Calculated properties

crystal & system & theory & remark & result \\
\hline
the reaction SiHN(CH3)2* → N(CH3)2* + SiH* on Si-terminated NiSi2(111) & - & r2SCAN+rVV10//rev-vdW-DF2 & not checked against measurements & reaction energy with each species adsorbed separately 0.10 eV \\
*Hf(NH)I$_{4}$ → *Hf(NH)I$_{3}$ + *I on the Hf/N-terminated HfN(100) facet & - & rev-vdW-DF2 & this method puts whole depositions too far uphill; the program warned about an electronic state & reaction energy with each species adsorbed separately -0.93 eV \\
OH-terminated amorphous HfO$_{2}$ (6.7 OH nm⁻²) & reaction O-H* + HfCp(NMe2)3 → O-Hf(C5H5)(NMe2)2* + HNMe2 (HfCp(NMe2)3 = (cyclopentadienyl)tris(dimethylamido)hafnium) at a full inhibitor layer of pivalic acid (bound by tBuCOOH + OH* → C5H9O2* + H2O; 3.3 per nm²), slab cell with a surface area of 1.19 nm² & optB88-vdW//r2SCAN+rVV10 & not checked against measurements; a surface atom is drawn up, over an unknown barrier; one patch of a glass that a learned potential made & reaction energy to the adsorbed products, relative to the separated reactants 0.85 eV; ΔE, separated reactants → separated products 0.76 eV \\
surface step TaI$_{2}$* + H* ⟶ TaI* + HI* on TaSi$_{2}$(10-12) terminated by Si & - & RPBE//rev-vdW-DF2 & this method puts whole depositions too far uphill; the surface itself rearranges & reaction energy with each species adsorbed separately 0.83 eV \\
reaction Al(CH3)2* + CuI* → Al(CH3)2I* + Cu* on Cu(111) & - & RPBE//rev-vdW-DF2 & this method puts whole depositions too far uphill & reaction energy with each species adsorbed separately 0.00 eV \\
the reaction CHCHCHCC* → CCHCHCC* + H* on Mo/N-terminated β-Mo2N(001) & - & r2SCAN+rVV10//rev-vdW-DF2 & not checked against measurements & reaction energy with each species adsorbed separately 0.42 eV \\
elementary step CHCHCHCHCHO* + O* → CHCCHCHCHO* + OH* on Mo(110) & - & RPBE//rev-vdW-DF2 & not checked against measurements & reaction energy with each species adsorbed separately 0.43 eV \\
amorphous Si$_{3}$N$_{4}$, surface groups: 4.3 NH$_{2}$/nm² + 4.3 NH/nm² & reaction N-H* + SiHCl3 → N-SiCl3* + H2, slab cell with a surface area of 1.16 nm² & rev-vdW-DF2//r2SCAN+rVV10 & not checked against measurements; its edge-sharing tetrahedra may be unusually reactive; one patch of a glass that a learned potential made; other bonds change too; the slab has a lower form & reaction energy to the adsorbed products, relative to the separated reactants -1.04 eV; ΔE, separated reactants → separated products -0.95 eV; gaseous product desorption energy 0.09 eV \\
C$_{2}$H$_{4}$_ad → 2 CH$_{2}$_ad on Al/Sc-terminated Al$_{3}$Sc(111) & - & optB88-vdW//rev-vdW-DF2 & not checked against measurements & reaction energy with each species adsorbed separately -0.63 eV \\
*CH$_{2}$NH$_{2}$ → *CHNH$_{2}$ + *H over Ru(10-15) & - & RPBE//rev-vdW-DF2 & not checked against measurements & reaction energy with each species adsorbed separately 0.07 eV \\
cleavage of fluorine from surface-bound Al(CH$_{3}$)F, with Al(CH$_{3}$) and F both staying adsorbed, on RuAl(100) terminated by aluminum & - & r2SCAN+rVV10//rev-vdW-DF2 & this method puts whole depositions too far uphill & reaction energy with each species adsorbed separately 0.94 eV \\
decomposition of surface-bound SiI$_{3}$ to SiI$_{2}$* and I* on Ru/Si-terminated CsCl-type RuSi (110) & - & optB88-vdW//rev-vdW-DF2 & not checked against measurements & reaction energy with each species adsorbed separately 0.07 eV \\
elementary step CH$_{3}$CH* + O* → CH$_{2}$CH* + OH* on W(110) & - & r2SCAN+rVV10//rev-vdW-DF2 & not checked against measurements & reaction energy with each species adsorbed separately 0.45 eV \\
O loss from CH$_{3}$NC(CH$_{3}$)(O)NCH$_{3}$* to give Me-amd* + O* on the Rh(111) facet & Me-amd: N,N'-dimethylacetamidinate & optB88-vdW//rev-vdW-DF2 & not checked against measurements & reaction energy with each species adsorbed separately -1.06 eV \\
*CH$_{2}$C(O)CCO → *CHC(O)CCO + *H over Ir(211) & - & rev-vdW-DF2 & not checked against measurements & reaction energy with each species adsorbed separately -0.11 eV \\
amorphous SiO2 with 4.1 OH per nm² & reaction O-H* + Si(OH)(OtBu)3 → O-Si(OH)(OtBu)2* + tBuOH (Si(OH)(OtBu)3 = tris(tert-butoxy)(hydroxy)silane), 1.45 nm² cell & optB88-vdW//r2SCAN+rVV10 & not checked against measurements; one patch of a glass that a learned potential made; the slab has a lower form & reaction energy to the adsorbed products, relative to the separated reactants -1.76 eV; ΔE, separated reactants → separated products -1.19 eV; gaseous product desorption energy 0.58 eV \\